DFT results

Task: estimate the HISS + one-dimensional multiphonon theory with HSE06 coupling result for Mn substituting for Ga in IGZO (InGaZnO4) (P2/m) (with its cations ordered, net spin 4 μB at charge 0 and 5 μB at charge -1) (remark: such values missed their lab check badly, and real capture can be far faster).
Answer: σ_n (direct multiphonon, 300 K, q = 0) 1.4e-16 cm²

Q: What does scalar-relativistic ωB97M-V give for a single gas-phase pair of neutral Ca and W atoms (lowest electronic state found, relative to the separate atoms) (remark: not checked against measurements)?
A: The E_int at R = 0.7 Å is 622.5 eV, the E_int at R = 0.8 Å is 370.7 eV and the E_int at R = 0.9 Å is 226.7 eV.

Task: estimate the CCSD(T)//ωB97X-D3(BJ) result for the gas-phase ion-pair formation e⁻ + MoH → Mo⁺ + H⁻ + e⁻ (remark: not checked against measurements).
Answer: thermochemical threshold at 0 K 8.68 eV

Task: estimate the r2SCAN-D4//ωB97X-D3(BJ) result for the gas-phase reaction WF6 + C6H5OH → W(OC6H5)F5 + HF (second reactant: a molecular model of a phenolic hydroxyl; surface modeled: an oxidised carbon mask, or a resist) (remark: not checked against measurements).
Answer: enthalpy change of the reaction at 298 K -2.7 kJ/mol

Task: estimate the r2SCAN+rVV10 result for an O atom (in C3H7O; bonded to C, and to Si of the surface; accepting an H bond from O) of reacted iPrOH (split into C3H7O (on Si) and H (on O)) on dried amorphous SiO2, with strained, exposed Si and 1.4 free OH per nm² (coverage 0.69 per nm²) (remark: one small patch, and a learned potential made the glass; the surface is metastable, as it has a lower form; other products may be lower).
Answer: length of the O–C bond 1.46 Å, O–Si bond length to the surface 1.62 Å, H-to-acceptor distance in the hydrogen bond received from oxygen 1.82 Å and height above the topmost non-hydrogen atom of the adsorbate-free surface -0.1 Å

Q: What does r2SCAN+rVV10 give for bare Al(110) following fluorine adsorption, 1.1 × 10¹⁴ cm⁻² F added (0.90 nm² cell) (remark: this method missed its lab check on level shifts)?
A: The work function Φ is 4.68 eV and the work-function difference, modified minus unmodified surface is 0.50 eV.

Q: What does ωB97M-V//ωB97X-D3(BJ) give for dissociative electron capture by gaseous BHBr to give BBr + H⁻ (remark: not checked against measurements)?
A: The thermochemical threshold at 0 K is 1.92 eV.

Task: estimate the DFT-r2SCAN result for an O atom (bonded to 2 In and 1 Zn; 2.91 Å from the defect) at an O vacancy (charge 0; the missing O was bonded to 2 In and 2 Zn; nearest metals Zn at 2.1 Å, In at 2.3 Å, Zn at 2.3 Å, In at 2.5 Å and Zn at 2.9 Å) in amorphous In-Ga-Zn-O (In:Ga:Zn = 5:1:6) (remark: such values missed their lab check; a learned potential made the glass; it may ionize in a larger cell).
Answer: nuclear quadrupole coupling constant C_Q of ¹⁷O 3.55 MHz and electric field gradient asymmetry parameter 0.65

Q: What does DFT-r2SCAN give for interstitial Zn (Zn_i) diffusion in monoclinic zirconia (P21/c) (path: the lowest for long-range travel within one plane, charge +2) (remark: not checked against measurements)?
A: The activation energy for migration is 2.11 eV.

Task: estimate the r2SCAN+rVV10 result for ZnEt2 adsorbed on bare bixbyite In2O3(111) (coverage 0.56 per nm², intact) (remark: at best metastable, as a reacted form is lower in r2SCAN+rVV10).
Answer: Bader charge on the adsorbate (net, positive for electron loss) 0.03 e and vacuum energy level shift on adsorption -0.25 eV

Q: What does ωB97M-V//ωB97X-D3(BJ) give for the gas-phase dissociative electron attachment e⁻ + GeMeEt → GeEt + CH3⁻ (remark: not checked against measurements)?
A: The thermochemical threshold at 0 K is 2.68 eV.

Task: estimate the RPBE ΔSCF on r2SCAN+rVV10 geometries result for a surface Ru atom (bonded to 6 Al and 4 Ru, and to N of the adsorbate; 0.1 Å above the adsorbate-free surface's top heavy atom; one of 2 alike) beside intact adsorbed N2H4 on bare RuAl (110) substrate (coverage 1.00 per nm²) (remark: its lab check passed, but had no case like this).
Answer: Ru 3d5/2 BE shift from the substrate signal 0.19 eV

Task: estimate the r2SCAN + SOC result for CaAg2 (Imma) (r2SCAN structure, axes a < b < c).
Answer: ballistic conductance per unit area across the (111) plane 0.525 ×10¹⁵ S/m²

Q: What does harmonic transition-state theory on r2SCAN+rVV10//rev-vdW-DF2 give for the decomposition of Si3H8* into SiH3SiH2SiH2* and H* over Si/Ti-terminated TiSi2(131) in the C54 phase (lattice constants ordered a < b < c) (remark: the same calculation in rev-vdW-DF2 missed its lab check on barriers; a bond is so stretched that an adsorbate may be little more than its pieces; it probably has a faster way to split)?
A: The log10 of the reverse reaction rate per site in s⁻¹ at unit coverages and 300 °C is 6.8.

Q: What does PBEsol on r2SCAN geometries give for random-alloy hcp Ru0.667Ir0.333 with its (0001) plane slipped by half of 1/3[1-100] (without segregation) (remark: not checked against measurements)?
A: The generalized stacking fault energy per unit area is 922 mJ/m².

Q: What does r2SCAN+rVV10 give for polar orthorhombic (Pca21) Hf0.5Zr0.5O2 with Gd on 6.25% of the cation sites and compensating vacancies on 1.56% of the O sites ((001) film at -2% biaxial strain, one quasi-random Hf15Zr15Gd2O63 cell, uniform polarization reversal through the tetragonal structure) (remark: not checked against measurements)?
A: The ΔE_sw (switching barrier) is 47.7 meV per formula unit, the energy of the switched state relative to the initial state, with the dopant sites unchanged is 24.6 meV per formula unit and the c-axis spontaneous polarization, half the polarization change on switching is 54.0 μC cm⁻².

Q: What does rev-vdW-DF2 give for Al(CH2CHCH2)(N(CH3)2)2 adsorbed on Al/Ir-terminated IrAl(110)?
A: The d(Al–N) in the adsorbate is 1.99 Å and the d(C–N) in the adsorbate is 1.48 Å.

Task: estimate the r2SCAN+rVV10 result for SnCl4 adsorbed on the clean, buckled-dimer Ge(100)-p(2×2) surface (coverage 0.78 per nm², intact) (remark: partly dissociated, with a bond stretched by over 18%; the gap nearly closes, so it's sensitive to the cell and method; at best metastable, as a reacted form is lower in r2SCAN+rVV10).
Answer: min. d(Cl–Ge), adsorbate Cl to surface Ge 2.31 Å and largest change in tin-chlorine bond length on adsorption 0.557 Å

Q: What does r2SCAN+rVV10 give for the reaction H2(g) + C2H5* → H* + C2H6(g) (exchange with a surface group; the molecule's H atom bonds to the surface group's C atom, and the rest of the molecule stays on the surface) at a surface Ga atom on otherwise H-covered GaN(0001) (H on three top atoms in four, a neighbouring Ga bears H, 1.05 nm² cell)?
A: The TS distance between the H and C atoms that become bonded is 1.55 Å, the TS bond length of the H–H bond that is cleaved is 0.95 Å, the d(Ga–C) at the TS (bond cleaved) is 2.14 Å and the lower bound on the TS imaginary frequency is 801 cm⁻¹.

Task: estimate the optB88-vdW on rev-vdW-DF2 geometries result for an ordered monolayer of the amine C18H39N (R-NH2 → RNH2*, R = octadecyl) on bare Cu(100) surface (5.26 molecules per nm², 2 per cell) (remark: not checked against measurements; noisy by about 0.05 eV).
Answer: bare-surface work function Φ_0 4.83 eV

Task: estimate the HSE06 on r2SCAN+rVV10 geometries result for wurtzite ZnO doped with 25% Ca on the cation sites (stress-free, one quasi-random Zn36Ca12O48 cell, lowest unconstrained path found for polarization reversal in 48 formula units) (remark: not checked against measurements).
Answer: ΔE_sw (switching barrier) 41.1 meV per formula unit

Task: estimate the transition-state theory on r2SCAN+rVV10 result for the reaction Mo(PhEt)2 → C16H19Mo* + H* (by C-H scission; Mo(PhEt)2 = bis(ethylbenzene)molybdenum) on bare Ru(0001) (1.01 nm² cell, gas at 10 Pa) (remark: this method missed its lab check on sticking probabilities; a structure isn't fully relaxed; crowded by its periodic images).
Answer: log10 of the reaction probability per impingement at T = 250 °C 0.0

Task: estimate the HSE06//r2SCAN+rVV10 result for the removal of one surface atom as SiBr4(g) on Si(111) with top-site H termination (one H per top Si atom) and 7.8 Br per nm² substituted for H (1.15 nm² cell) (remark: not checked against measurements; an upper bound).
Answer: removal energy of the most easily removed site found, with surface species providing any ligands 5.98 eV

Task: estimate the optB88-vdW//rev-vdW-DF2 result for the reaction MoCl5(g) + 5/2 H2O(g) → Mo(s) + 5/4 O2(g) + 5 HCl(g) (remark: this method missed its lab check, putting depositions too far uphill).
Answer: electronic contribution to the reaction energy 6.99 eV, ΔG_rxn (200 °C, each gas at 1 bar) 4.89 eV, ΔG_rxn (300 °C, each gas at 1 bar) 4.55 eV and ΔG_rxn (400 °C, each gas at 1 bar) 4.21 eV